At the r²SCAN+D3(BJ)-ATM level, the (001) face of Sc$_{2}$MoO$_{6}$ (space group P4$_{2}$/mnm) (9.3 Å thin film) shows an electron affinity (EA) of 2.71 eV. At the PBEsol level, TaNb$_{4}$Fe (space group C2/m) shows an average DOS within approximately ±0.4 eV of the Fermi level of 0.866 states/eV per atom, a spin polarization around the Fermi energy of 1.26 %, an arithmetic mean of the Voigt and Reuss shear moduli of 59.81 GPa, a Young's modulus (Voigt–Reuss–Hill average) of 163.1 GPa, a largest normal-mode wavenumber at the simulation cell's Brillouin-zone center of 254.1 cm^-1 and a largest atomic spin magnetic moment of 0.464 μB. At the r²SCAN+SOC level, Li$_\text{Cu}$ in L10 AuCu (space group P4/mmm) (substituted fraction x = 1/16) shows an average DOS within approximately ±0.4 eV of the Fermi level of 0.289 states/eV per atom. At the r²SCAN level, Zn$_\text{P}$ in a sheet of AgP$_{2}$VS$_{6}$ (substituted fraction x = 1/4) (remark: not the ground state; doubtful) shows an electron affinity (EA) of 5.86 eV. According to PBEsol, the (110) face of Hf$_{2}$CrRh (space group P4/mmm) (6.8 Å thin film) has a surface energy of 2.24 J m-2. At the PET-OMat-S (machine-learned potential) level, the (110) surface of Rh₂ZnB (space group Cmcm) (13.9 Å thick) shows a surface energy of 1.80 J m-2. According to r²SCAN+SOC, the (11-20) face of Ta$_{4}$AuC$_{2}$As (space group P-6m2) (8.1 Å thin film) has an E$_{vac}$ − E$_{F}$ of 4.20 eV. According to BEEF-vdW, the (010) face of Pd$_{2}$NiTe$_{2}$ (space group Ibam) (22.5 Å thin film) has an average DOS within approximately ±0.2 eV of the Fermi level of 0.556 states/eV per atom. At the r²SCAN level, neutral Ni$_\text{Mg}$ in SrMgNiGa (space group R3m) (pure-element reservoirs, 32-atom supercell) shows a ΔE$_{f}$ of 0.23 eV. At the LDA level, BeZnTeS (space group Cm) shows a m$_{h}$* (harmonic average over directions) of 0.303 m₀. According to rev-vdW-DF2, TaNbMoRh (space group F-43m) has an average DOS within approximately ±0.4 eV of the Fermi level of 0.919 states/eV per atom. According to r²SCAN, Ba4Sr2AlGaO2 (space group I4/mmm) has an atomic volume of 30.7 Å3/atom. At the r²SCAN level, the (11-20) face of Ti$_{2}$GaC (space group R3m) (7.6 Å thin film) shows an average nearest-neighbor distance of 2.193 Å, a separation of the film's two opposite outermost atomic planes of 6.043 Å and a min. internuclear distance of 1.991 Å. According to PBEsol+DMFT, the (100) face of ScMnSi (space group P4/nmm) (9.4 Å thin film) has a largest persistent d-electron local moment in the paramagnet of 2.830 μB and a largest instantaneous d-shell magnetic moment of 3.136 μB. At the LDA level, neutral N$_\text{i}$ in Sc$_{5}$BiTe$_{4}$ (space group Immm) (30-site supercell) shows an average DOS within approximately ±0.4 eV of the Fermi level of 0.637 states/eV per atom. At the HSE06 level, NaRuBi$_{2}$O$_{6}$ (space group P2$_{1}$/c) (remark: not the ground state) shows a largest atomic spin magnetic moment of 1.794 μB. At the PBEsol0 level, ThNa₂F₆ (space group P3̄1m) shows a calculated maximum bandgap in the neighbourhood of the Fermi energy of 9.703 eV and a calculated occupied-unoccupied gap of 9.703 eV. According to r²SCAN, the (11-20) face of SrZn$_{2}$F$_{6}$ (space group P-31m) (8.0 Å thin film) has a surface energy of 0.63 J m-2. According to r²SCAN, the (001) face of Nb$_{3}$Al$_{2}$C (space group P4$_{1}$32) (5.3 Å thin film) has a calculated energy band gap of 0.00 eV. At the SevenNet-0 (machine-learned potential) level, Cd2ZnHg5S2Te6 (space group Cm) shows an atomic volume of 33.1 Å3/atom. At the HSE06 level, NaBi$_{3}$O$_{4}$Br$_{2}$ (space group Amm2) shows a calculated min. direct gap of 3.849 eV. According to r²SCAN, neutral V$_\text{Al}$ (12-fold site) in TaNbCo$_{3}$Al$_{3}$ (space group P4mm) (32-site supercell) has an average displacement of first-nearest-neighbor atoms away from the defect site of -0.022 Å and a greatest distance moved by any host atom of 0.134 Å. At the LDA level, Ag$_\text{Cu}$ in CuAl$_{6}$ (space group I4/mmm) (substituted fraction x = 1/5) shows an average DOS within approximately ±0.4 eV of the Fermi level of 0.343 states/eV per atom. At the LDA level, neutral Pb$_\text{Ta}$ in K$_{3}$Ta$_{2}$PbO$_{9}$ (space group P-3m1) (pure-element reservoirs, 30-atom supercell) (remark: doubtful: it includes the strain energy of another functional's geometry) shows a ΔE$_{f}$ of 10.71 eV. At the PBEsol level, the (110) face of MoMnFeGa (space group F-43m) (6.1 Å thin film) shows an average nearest-neighbor distance of 2.451 Å, a separation of the film's two opposite outermost atomic planes of 4.573 Å and a min. internuclear distance of 2.401 Å. At the SevenNet-0 (machine-learned potential) level, CdHgZnS3 (space group P21) shows an atomic volume of 24.4 Å3/atom. At the OFR2 level, Sc$_\text{Zr}$ in Zr$_{2}$WTiTe$_{8}$ (space group P-1) (substituted fraction x = 1/6) (remark: doubtful: it includes the strain energy of another functional's geometry) shows a substitution energy E$_{sub}$ of -0.33 eV. At the HISS level, a (100) thin film of PdAu$_{4}$Ag$_{3}$ (t$_{film}$ ≈ 10 Å, surface ∥ parent {110}_tet) shows a calculated energy band gap of 0.00 eV. According to LDA, the (100) face of CsCo$_{2}$P$_{2}$ (space group I4/mmm) (7.3 Å thin film) has a magnetic moment of 0.10 μ_B/atom. At the HSE06 level, the (101) face of Cu$_{2}$ZnCl$_{4}$ (space group I-42m) (14.2 Å thin film) shows a valence band maximum below the vacuum level of 6.77 eV. At the r²SCAN level, Pt$_\text{Al}$ in A15 triniobium aluminide (space group Pm-3n) (x_Pt = 6.25%) shows an average DOS within approximately ±0.4 eV of the Fermi level of 1.127 states/eV per atom. According to PBEsol, the (100) surface of CdHg2SSe2 (space group Cmc21) (6.4 Å film) has a valence band maximum below the vacuum level of 5.81 eV.